HSE06 run on Mg3CdTe4 [P-43m], Sb on Cd's site, an ordered alloy finished: zero phonon line (hole capture at charge 0) = 1.69 eV, relaxation energy (hole capture at charge 0) = 0.85 eV, mean phonon energy (hole capture at charge 0) = 13 meV, lower bound on the Huang Rhys factor (hole capture at charge 0) = 64.5, classical barrier to nonradiative capture (hole capture at charge 0) = 0.21 eV, emission peak if radiative (hole capture at charge 0) = 0.84 eV
DD-RSH-CAM run on Ge4SeS3 [P-1], Nb on Ge's site, an ordered alloy, on the 2i site with 3 S neighbours at a mean 2.44 Å finished: zero phonon line (electron capture at charge +1) = 1.10 eV
r²SCAN with HSE06 band edges run on ζ-niobium(V) oxide, substitutional vanadium on the niobium site (remark: this method missed its lab check on levels) finished: zero phonon line (hole capture at charge -1) = 2.91 eV, relaxation energy (hole capture at charge -1) = 0.79 eV, mean phonon energy (hole capture at charge -1) = 82 meV, lower bound on the Huang Rhys factor (hole capture at charge -1) = 9.6, classical barrier to nonradiative capture (hole capture at charge -1) = 1.42 eV, emission width at 300 K (hole capture at charge -1) = 0.63 eV
r²SCAN with HSE06 band edges run on Al8SbAs7 [F-43m], Mn on Al's site, an ordered alloy, on the 16e site with 3 As + 1 Sb neighbours at a mean 2.49 Å (remark: this method missed its lab check on levels) finished: zero phonon line (hole capture at charge -1) = 0.84 eV, relaxation energy (hole capture at charge -1) = 0.13 eV, mean phonon energy (hole capture at charge -1) = 36 meV, lower bound on the Huang Rhys factor (hole capture at charge -1) = 3.6, classical barrier to nonradiative capture (hole capture at charge -1) = 0.95 eV, emission width at 300 K (hole capture at charge -1) = 0.21 eV
HSE06 run on ordered Mg₀.₂₅Zn₀.₇₅Se [P4̄3m, no. 215], substitutional copper on the zinc site (CuZn), alloy with ordered site occupancies (remark: this method missed its lab check on levels) finished: zero phonon line (electron capture at charge 0) = 1.76 eV, relaxation energy (electron capture at charge 0) = 0.26 eV, mean phonon energy (electron capture at charge 0) = 25 meV, lower bound on the Huang Rhys factor (electron capture at charge 0) = 10.2, classical barrier to nonradiative capture (electron capture at charge 0) = 2.19 eV, emission peak if radiative (electron capture at charge 0) = 1.51 eV
HSE06 run on ordered Ga₀.₇₅Al₀.₂₅P [P4̄3m, no. 215], carbon interstitial (Cᵢ), alloy with ordered site occupancies (remark: a lower state may be missing; this method missed its lab check on levels) finished: zero phonon line (hole capture at charge -1) = 1.42 eV, relaxation energy (hole capture at charge -1) = 0.35 eV, mean phonon energy (hole capture at charge -1) = 54 meV, lower bound on the Huang Rhys factor (hole capture at charge -1) = 6.6, classical barrier to nonradiative capture (hole capture at charge -1) = 0.80 eV, emission peak if radiative (hole capture at charge -1) = 1.06 eV
DD-RSH-CAM run on ordered In₀.₁₂₅Al₀.₈₇₅N [Cm, no. 8], substitutional rhenium on the aluminum site (ReAl), ordered alloy, Wyckoff position 4b, coordinated by 4 N at an average distance of 1.90 Å finished: zero phonon line (hole capture at charge +1) = 2.73 eV, relaxation energy (hole capture at charge +1) = 0.70 eV, mean phonon energy (hole capture at charge +1) = 78 meV, lower bound on the Huang Rhys factor (hole capture at charge +1) = 9.0, classical barrier to nonradiative capture (hole capture at charge +1) = 1.46 eV, emission peak if radiative (hole capture at charge +1) = 2.03 eV
r²SCAN with HSE06 band edges run on Al₇BN₈ [Cm, no. 8], substitutional vanadium on the boron site, alloy with ordered site occupancies (remark: this method missed its lab check on levels) finished: zero phonon line (electron capture at charge +1) = 2.85 eV, relaxation energy (electron capture at charge +1) = 0.76 eV, mean phonon energy (electron capture at charge +1) = 93 meV, lower bound on the Huang Rhys factor (electron capture at charge +1) = 8.1, classical barrier to nonradiative capture (electron capture at charge +1) = 1.45 eV, emission width at 300 K (electron capture at charge +1) = 0.64 eV
r²SCAN+rVV10 with HSE06 band edges run on MgZnSe2 [P-4m2], C on Zn's site, an ordered alloy finished: zero phonon line (electron capture at charge +1) = 1.55 eV, relaxation energy (electron capture at charge +1) = 0.82 eV, mean phonon energy (electron capture at charge +1) = 30 meV, lower bound on the Huang Rhys factor (electron capture at charge +1) = 27.0, classical barrier to nonradiative capture (electron capture at charge +1) = 0.16 eV, emission width at 300 K (electron capture at charge +1) = 0.51 eV
HSE06 run on cristobalite-like germanium diselenide [I4̄2d, no. 122], molybdenum interstitial (Moᵢ) (remark: a lower state may be missing; this method missed its lab check on levels) finished: zero phonon line (electron capture at charge +2) = 1.24 eV, relaxation energy (electron capture at charge +2) = 0.18 eV, mean phonon energy (electron capture at charge +2) = 21 meV, lower bound on the Huang Rhys factor (electron capture at charge +2) = 8.9, classical barrier to nonradiative capture (electron capture at charge +2) = 1.54 eV, emission peak if radiative (electron capture at charge +2) = 1.06 eV
r²SCAN with HSE06 band edges run on zircon-type ZrSiO₄, zinc interstitial (Znᵢ) (remark: a lower state may be missing; a charge may not be stable) finished: zero phonon line (hole capture at charge +1) = 5.10 eV, relaxation energy (hole capture at charge +1) = 1.13 eV, mean phonon energy (hole capture at charge +1) = 77 meV, classical barrier to nonradiative capture (hole capture at charge +1) = 3.47 eV, emission width at 300 K (hole capture at charge +1) = 0.73 eV
HSE06 run on YAl₃N₄ [Cm, no. 8], substitutional strontium on the aluminum site (SrAl), ordered compound, not a random alloy, Wyckoff site 2a, 4 × N at d_avg = 1.96 Å (remark: a lower state may be missing; not checked against measurements) finished: zero phonon line (electron capture at charge 0) = 3.25 eV, relaxation energy (electron capture at charge 0) = 0.60 eV, mean phonon energy (electron capture at charge 0) = 65 meV, lower bound on the Huang Rhys factor (electron capture at charge 0) = 9.2, classical barrier to nonradiative capture (electron capture at charge 0) = 2.94 eV, emission peak if radiative (electron capture at charge 0) = 2.65 eV